Simulation summary

Sc₂Ir₅P₂ (P4/mmm)
functional: r2SCAN
cell parameter a: 4.005 angstrom
c: 8.435 angstrom

Cd₃Mg₂S₄Se (Imm2)
functional: r2SCAN
cell parameter a: 3.822 angstrom
unit cell dimension b: 5.425 angstrom
c: 19.19 angstrom
volumetric mass density: 4.951 g/cm3
average nearest-neighbour interatomic distance: 2.664 angstrom
mean bond length at the Cd site for 6-fold coordination: 2.730 angstrom

ordered Hg₀.₂Zn₀.₈Te (Imm2)
functional: HSE06
cell parameter a: 4.400 angstrom
unit cell dimension b: 22.02 angstrom
c: 6.229 angstrom
volumetric mass density: 6.055 g/cm3
average nearest-neighbour interatomic distance: 2.676 angstrom
minimum nearest-neighbour distance: 2.656 angstrom

PdSnF6 (R-3m)
functional: HSE06
cell parameter a: 7.273 angstrom
c: 6.985 angstrom
volumetric mass density: 5.280 g/cm3
average nearest-neighbour interatomic distance: 2.005 angstrom
mean bond length at the Sn site for 12-fold coordination: 2.728 angstrom